{"formula": "AlMe2Cl adsorbed on α-quartz SiO2(0001) with 9.7 geminal silanols per nm²", "case": "coverage 0.70 per nm², intact", "xc": "RPA+rSE@PBEsol//r2SCAN+rVV10", "remark": "not checked against measurements; counts from the monomer, though the vapour can be largely dimers", "electronic adsorption energy ΔE_ads, exothermic negative [eV]": -1.20}
{"formula": "substrate-free HfO2 film with a thickness of 8 cation layers, cut parallel to the (011) plane of the polar Pca21 crystal", "case": "polar axis c, in-plane lattice relaxed, with areas as cut, with 1 × (OH⁻ added on the positive face and H⁺ added on the negative face) per 37 Å² cell", "xc": "LDA on r2SCAN+rVV10 geometries", "remark": "not checked against measurements; rough, as the bare film leaves this phase", "E_ads per charge pair put on the faces of the bare film by taking up H2O (negative if favourable) [eV]": 0.095}
{"formula": "hydroxylated wurtzite ZnO(0001) with a bridging OH density of 5.6 × 10¹⁴ cm⁻²", "case": "Si atom (in C3H9Si; bonded to 3 C, and to O of the surface) of reacted SiMe3Cl (split into C3H9Si (on O) and Cl (on Zn)), adsorbed at an areal density of 0.92/nm²", "xc": "r2SCAN ΔSCF on r2SCAN+rVV10 geometries", "remark": "not checked against measurements; the slab has an unscreened polarization field; other products may be lower", "Si 2p3/2 XPS chemical shift vs. Si bonded to 3 C and one Cl in gas-phase TMCS [eV]": -3.38, "initial-state part of the Si 2p3/2 shift (relative to Si bonded to 3 C and Cl in gaseous SiMe3Cl) [eV]": -2.38, "final-state (screening) part of the Si 2p3/2 shift (relative to Si bonded to 3 C and Cl in gaseous SiMe3Cl) [eV]": -1.00}
{"formula": "Si2H6(ads) → 2 SiH3(ads) on Mo(110) with 8.0 preadsorbed O atoms per nm²", "case": "simulation cell of 1.12 nm² in the surface plane", "xc": "harmonic transition-state theory on r2SCAN+rVV10//rev-vdW-DF2", "remark": "the same calculation in rev-vdW-DF2 missed its lab check on clean surfaces' barriers; the layer rearranges into a higher form than its reference, and a lower one may exist", "log10 of the reactive sticking coefficient at 300 °C, neglecting site blocking by the layer": 0.0}
{"formula": "gas-phase dissociative ionization e⁻ + GaMeF → GaMe + F⁺ + 2 e⁻", "xc": "PBE0-D3(BJ)//ωB97X-D3(BJ)", "remark": "not checked against measurements", "thermodynamic energy threshold E_thr at 0 K [eV]": 21.44}
{"formula": "single O adatom on 4% biaxially tensile-strained freestanding monolayer 2H-WSe2", "xc": "dielectric-dependent range-separated hybrid r2SCAN", "remark": "a charge is only barely stable", "most stable charge state for E_F at midgap [e]": 0.00, "largest stable q (signed) [e]": 1, "q_min (stable charge states) [e]": -1}
{"formula": "B-ditantalum pentoxide", "case": "Gd atom occupying a Ta lattice site", "xc": "DD-RSH-CAM", "nearest-neighbour distance d_NN of Gd (neighbour: O), charge 0 [angstrom]": 2.11, "displacement of Gd from the lattice site in charge state 0 [angstrom]": 0.40, "nearest-neighbour distance d_NN of Gd (neighbour: O), charge -1 [angstrom]": 2.14, "displacement of Gd from the lattice site in charge state -1 [angstrom]": 0.21, "nearest-neighbour distance d_NN of Gd (neighbour: O), charge -2 [angstrom]": 2.13, "displacement of Gd from the lattice site in charge state -2 [angstrom]": 0.15}
{"formula": "one Pd atom on free-standing monolayer 1T-HfSe2 with two Se vacancies, one in each face and as close as they can be", "xc": "r2SCAN+rVV10", "remark": "not checked against measurements; the empty opening is metastable; leaving the opening costs more", "permeation barrier across the sheet, referenced to the landing site [eV]": 0.96}
{"formula": "alpha-aluminum(III) oxide", "sg": "No. 167", "case": "P atom occupying an Al lattice site, M_tot = 1 μ_B at q = +1, M_tot = 0 μ_B at q = 0", "xc": "DD-r2SCAN", "remark": "one charge is never the lowest (negative U); such barriers missed their lab check, and real ones can be far lower", "Marcus-theory energy barrier to electron capture, initial charge +1 [eV]": 0.96, "activation barrier for capture of a hole at charge 0, Marcus model [eV]": 1.76}
{"formula": "wurtzite AlN with 16.7% Sc on the cation sublattice", "case": "(0001)-oriented film at -3% biaxial strain, single Al40Sc8N48 special quasirandom structure, lowest unconstrained polarization-switching path found for 48 formula units", "xc": "DFT (LDA)", "remark": "not checked against measurements", "polarisation switching barrier [meV per formula unit]": 90.2}
{"formula": "a-SiO2/ML-MoS2", "case": "S atom (bonded to 1 O at 1.57 Å and 3 Mo at 2.36 to 2.38 Å; 1.6 Å from the defect's centre; 1.2 Å into the monolayer MoS2 from the interface) at an O dangling bond (backed by one Si) (charge +1; 0.3 Å into the amorphous SiO2 from the interface) in a stack", "xc": "HSE06 ΔSCF on HSE06+D3(BJ) geometries", "remark": "atoms' shifts narrowly missed their lab check; one small model of the interface; atoms move off their sites", "core-level S 2p binding-energy shift (relative to the mean line inside the monolayer MoS2 without the defect) [eV]": 3.48}
{"formula": "wurtzite AlN co-doped with Mg (25% of cation sites) and Si (25% of cation sites)", "case": "zero stress, single Al24Mg12Si12N48 SQS, homogeneous polarization switching via the nonpolar h-BN-like phase", "xc": "r2SCAN+rVV10", "remark": "not checked against measurements", "polarisation switching barrier [meV per formula unit]": 268.5, "E_reversed − E_initial (dopants fixed in place) [meV per formula unit]": 18.1, "spontaneous polarisation along c, taken as half the switched charge [μC cm⁻²]": 133.4}
{"formula": "Yb in place of Hf at the 180° domain wall on (010) in polar orthorhombic (Pca21) Hf0.5Zr0.5O2", "case": "with the tetragonal pattern reversed and the polar layers in register, which is locally Pbca, cations ordered in planes that alternate along c, charge -1, defect at (0, 0, 0) of the non-polar parent's cell, one defect per 53 Å² of wall", "xc": "r2SCAN+rVV10", "distance from Yb to its nearest bonded neighbour at the lowest-energy domain-wall site [angstrom]": 2.15, "q_Bader(Yb) at the most stable domain-wall site [e]": 2.21, "shortest Yb bond length in the preferred domain [angstrom]": 2.14, "Bader charge on Yb in the energetically favoured domain [e]": 2.21}
{"formula": "tetragonal (P42/nmc) HfO2 co-doped with Y on 3.12% and Sc on 3.12% of the cation sites, with compensating vacancies on 1.56% of the O sites", "case": "σ = 0, single SQS configuration, Hf30YScO63", "xc": "DFT-HSE06", "remark": "not checked against measurements; the tetragonal cell is distorted, and is tetragonal only on average", "⟨ε_∞⟩": 4.36}
{"formula": "melt-quenched amorphous InGaZnO4 (quench rate 270 K/ps)", "case": "Zn atom (bonded to 4 O; 3.11 Å from the defect) at interstitial H (charge -1; as H on metal; nearest metals Ga at 1.6 Å, Zn at 3.0 Å, In at 3.0 Å, Zn at 3.1 Å and Ga at 3.2 Å)", "xc": "DFT-r2SCAN", "remark": "such values missed their lab check; a learned potential made the glass; usually not the lowest form at this charge; includes a lasting rearrangement of the glass", "⁶⁷Zn quadrupolar coupling constant C_Q [MHz]": 32.8, "η (EFG)": 0.25}
{"formula": "W-O bond breaking by F⁻(aq) in WO3 modeled as a WO2(OH)-OWO2OH cluster", "case": "pathway with the entering group first bound to the metal, at 1 M etchant with 3 more explicit waters", "xc": "ωB97M-V/C-PCM//B3LYP-D4", "remark": "this method missed its lab check; includes the metal's uptake of water; the metal may hold too few waters; forms with a further bridge, which can be much lower, were left out", "ΔG(separated reactants → reactant complex) at 25 °C [kJ/mol]": -54.5, "free energy of TS1 (W–F formation with H transfer) relative to the isolated reactants at 25 °C [kJ/mol]": -31.7, "relative Gibbs energy of intermediate 1 (bond intact, new group other than H2O on the metal center, 25 °C, separated reactants = 0) [kJ/mol]": -110.5, "Gibbs energy ΔG of transition state 2 (transfer of hydrogen) relative to the infinitely separated reactants at 25 °C [kJ/mol]": -68.6, "ΔG(IM2) relative to isolated reactants (bond unbroken, new metal-bound group other than H₂O, T = 25 °C) [kJ/mol]": -80.9, "G(TS3, W-O breaking) − ΣG(isolated reactants) at 25 °C [kJ/mol]": -61.6}
{"formula": "disilicon dinitride oxide", "sg": "No. 36", "case": "Zn atom occupying a Si lattice site, charge state -2", "xc": "DFT-r2SCAN", "O Bader charge (one atom, 3.4 Å from the defect center) [e]": -1.65, "N Bader charge (one atom, 3.6 Å from the defect center) [e]": -2.33}
{"formula": "free-standing (-201) nanosheet of β-Ga2O3 (C2/m) containing 10 layers of cations", "case": "pristine surface, indexed using lattice parameters 12.2, 3.0 and 5.8 Å", "xc": "one-shot HSE06 on r2SCAN+rVV10 orbitals and geometries", "remark": "not checked against measurements", "surface energy σ (mean of both faces) [J/m2]": 0.9, "energy relative to the bulk β (C2/m) phase [meV per cation]": 132.7}
{"formula": "substrate-free ZrO2 film with a thickness of 8 cation layers, cut parallel to the (101) plane of the polar Pca21 crystal", "case": "polar axis c, in-plane lattice relaxed, with areas as cut, with 1 × (OH⁻ added on the positive face and H⁺ added on the negative face) per 37 Å² cell", "xc": "r2SCAN+rVV10", "remark": "not checked against measurements", "average bond length in cation layer 1 from the positive polar surface [angstrom]": 2.077, "average bond length in cation layer 2 from the positive polar surface [angstrom]": 2.172, "average bond length in cation layer 3 from the positive polar surface [angstrom]": 2.156, "average bond length in cation layer 4 from the positive polar surface [angstrom]": 2.144, "average bond length in cation layer 5 from the positive polar surface [angstrom]": 2.143, "average bond length in cation layer 6 from the positive polar surface [angstrom]": 2.141}
{"formula": "*NHN → *N2 + *H over Rh(211)", "xc": "rev-vdW-DF2", "remark": "this method missed its lab check; the barrier may be far too high, as the path may not begin at the reactant's lowest pose", "transition-state energy relative to the adsorbed reactant [eV]": 0.88}
{"formula": "Si(100)-(2×1), with one H on each dimer atom", "case": "reaction Si-H* + Si2H6 → Si-SiH3* + SiH4, 1.18 nm² cell, gas at 10 Pa", "xc": "transition-state theory on optB88-vdW//r2SCAN+rVV10", "remark": "r2SCAN+rVV10 missed its lab check on sticking probabilities", "log10 of net reaction events per site per second at 150 °C, disregarding competing reactions": -20.8, "log10 of net reaction events per site per second at 250 °C, disregarding competing reactions": -16.6, "log10 of net reaction events per site per second at 350 °C, disregarding competing reactions": -13.8, "log10 of net reaction events per site per second at 450 °C, disregarding competing reactions": -11.7}
{"formula": "Ca-doped, O-deficient tetragonal ZrO2 (P42/nmc) with Ca on 3.12% of cation sites and compensating vacancies on 1.56% of O sites", "case": "polar-phase (111) in-plane lattice, ε_∥ = +1%, this phase in its lowest-energy epitaxial orientation, single quasirandom Zr31CaO63 supercell", "xc": "DFT (LDA)", "remark": "the same calculation in r2SCAN+rVV10 missed its lab check", "tr(ε^S)/3 (static, relative)": 43.4, "static permittivity normal to the film at fixed strain, with its fourfold axis at about 55° to the film's normal": 33.2, "smallest eigenvalue of the static ε_r tensor at zero strain change": 21.1, "second-largest principal static permittivity at constant strain": 43.8, "greatest principal value of the static relative permittivity tensor at zero strain change": 65.4}
{"formula": "beta-trisilicon tetranitride", "sg": "No. 176", "case": "complex formed by a P atom occupying a Si lattice site and an O atom occupying a N lattice site, charge +1, spin 1/2, on the N site with 3 Si at a mean 1.73 Å, about Cs symmetry, nucleus: P with 3 N at 1.65 to 1.66 Å, part of the defect and with the most spin", "xc": "DFT-HSE06", "remark": "this charge is never the stable one", "spin-up minus spin-down electron count in the atom's Voronoi cell [electrons]": 0.535, "s contribution to the site's PAW-sphere spin magnetisation [electrons]": 0.096, "net p-electron spin within the atom's projector augmented-wave sphere [electrons]": 0.232, "d-projected spin magnetization within the atom's PAW sphere [electrons]": 0.030}
{"formula": "gaseous SnBr3I", "case": "name: tribromoiodotin", "xc": "binary-encounter-Bethe (BEB) theory on Hartree-Fock orbitals with an ωB97M-V threshold", "remark": "not checked against measurements", "total EI cross section (12 eV) [Å²]": 0.850, "total EI cross section (15 eV) [Å²]": 4.26, "total EI cross section (20 eV) [Å²]": 9.61, "total EI cross section (30 eV) [Å²]": 15.7, "total EI cross section (50 eV) [Å²]": 19.5, "total EI cross section (70 eV) [Å²]": 19.5}
{"formula": "PH_ads on ruthenium (0001)", "xc": "optB88-vdW//rev-vdW-DF2", "remark": "the same calculation in rev-vdW-DF2 missed its lab check", "formation energy referenced to gas-phase PH3 and H2 [eV]": -2.16}
{"formula": "first transition state for Zr-O bond cleavage by HF with H3O⁺ in the ZrO2 cluster model ZrF3-OZr(OH)3 in water", "case": "3 further explicit waters, etchant at 1 mol/L, its parts already together, a path on which the metal first binds the new group; at this point: Zr-F forms", "xc": "B3LYP-D4/C-PCM", "Zr–O(leaving group) distance [angstrom]": 2.162, "imaginary frequency (absolute value) [1/cm]": 125, "bond-forming Zr–F distance [angstrom]": 2.974, "∠(forming bond, bond to LG) [°]": 68}
{"formula": "Y atom inserted into amorphous SiO2", "case": "Fermi energy at midgap", "xc": "HSE06 on r2SCAN geometries", "remark": "not checked against measurements; a learned potential made the glass", "q of the most stable charge state [e]": 1}
{"formula": "NF3 adsorbed on bare AlN(10-10)", "case": "coverage 1.08 per nm², reacted: split into N (on N) and 3 × F (on Al), 3 F-N bonds opened", "xc": "RPBE-D3//r2SCAN+rVV10", "remark": "not checked against measurements; other products may be lower", "reactive adsorption energy from the gas (negative if exothermic) [eV]": -10.22}
{"formula": "B2 ruthenium monoaluminide", "sg": "No. 221", "case": "Ti atom occupying a Ru lattice site", "xc": "DFT-PBEsol", "remark": "not checked against measurements", "principal value of the isotropic elastic dipole tensor, P (positive = expansive) [eV]": 6.5}
{"formula": "amorphous multicomponent oxide with In, Ga and Zn cations in a mole ratio of 3:2:1", "case": "O atom (bonded to 2 Ga and 2 Zn; 3.95 Å from the defect) at an O vacancy (charge 0; the missing O was bonded to 2 In and 2 Ga; nearest metals In at 1.9 Å, Ga at 2.2 Å, In at 2.3 Å, Ga at 2.4 Å and In at 2.9 Å)", "xc": "DFT-r2SCAN", "remark": "not checked against measurements; a learned potential made the glass; with the core hole its sign may differ", "initial-state O 1s binding energy relative to the average for oxygen in the defect-free film [eV]": 0.48, "defect-induced initial-state shift in the O 1s binding energy of the same atom [eV]": 0.08}
{"formula": "nitrogen substituting for oxygen in amorphous indium zinc oxide with In:Zn = 5:1", "case": "at an O site with original In–O bond lengths of 2.04, 2.11 and 2.15 Å", "xc": "DFT-r2SCAN", "remark": "a learned potential made the glass; not checked against measurements, and a related check on crystals missed; the RPA puts such levels lower in energy; one site in one model", "transition level (1+/1-) below E_c [eV]": 0.40}
{"formula": "Si vacancy with added 2 H near the interface of SiO2 on Si(001) (model 3)", "case": "z = 3.4 Å into Si, with z = 0 at interface 1", "xc": "DFT-r2SCAN", "remark": "one site in one model; shallow levels aren't counted", "stable charge state at the Si VBM [e]": 0.00, "most stable charge state for a Fermi level at the Si conduction-band edge [e]": -1}